cubic Ca2AgCd (space group Fm-3m) by HSE06 hybrid DFT (remark: without LO-TO splitting) -> maximum zone-center phonon frequency (no LO-TO splitting) 183 cm⁻¹
3R-MoSe2 (space group R3m), +0.75% uniaxial strain along [11-20] by PET-OMAD-S+D3(BJ) (machine-learned potential) -> lowest optical-branch frequency at the BZ center (negative for an imaginary mode) 168.5 cm⁻¹
rhombohedral Ga4BAs5 (space group R3m), -1% uniaxial strain along [11-20] by DFT (PBEsol) -> E_strain 0.731 meV/atom, axial stress under uniaxial loading (tensile positive) -1.160 GPa
trigonal TiNi2As2 (space group P-3m1) by HSE06 hybrid DFT -> lowest optical-branch frequency at the BZ center (negative for an imaginary mode) 86.13 cm⁻¹
tetragonal RbAlTe2 (space group I4/mcm), on the lattice of KAlTe2 by HSE06 hybrid DFT -> calculated E_gap 2.5 eV
cubic MoCd4 (space group Im-3m) by WC -> formation energy 0.7 eV atom⁻¹
rhombohedral LaScS2 (space group R3m), on the lattice of LaYS2 by DFT (PBEsol) -> phonon contribution to the basal-plane electrical resistivity at 300 K 28.45 uOhm cm, phonon resistivity ρph parallel to c at T = 300 K 65.20 uOhm cm, e-ph coupling constant 0.170, electron mean free path at 300 K 10.69 nm
HfV3S3Se5 (space group P3m1) by HISS -> calculated E_gap 0.0 eV
monoclinic RbKCaPbO4 (space group P2/m) by SevenNet-l3i5 (machine-learned potential) -> formation energy -1.6 eV atom⁻¹
rhombohedral Be2Pb5S4Se3 (space group R3m) by DFT (PBEsol) -> volume 23 A^3/atom
TaAl (space group P213) by r²SCAN+SOC -> N(E) within ~0.2 eV of EF 0.727 states/eV per atom
hexagonal AlCo3Ge2 (space group P6/mmm) by MACE-MPA-0 (machine-learned potential) -> lowest optical-branch frequency at the BZ center (negative for an imaginary mode) 130.4 cm⁻¹